First-principles data

Q: What does r2SCAN+D3(BJ) give for Ti2HfS4Se2 [Cm] (at 8 GPa)?
A: The lattice constant a is 17.78 Å, the lattice parameter b is 3.424 Å, the unit cell dimension c is 5.422 Å, the theoretical density is 5.638 g cm⁻³, the average nearest-neighbour interatomic distance is 2.425 Å and the shortest Hf–neighbor distance in the first coordination shell is 2.465 Å.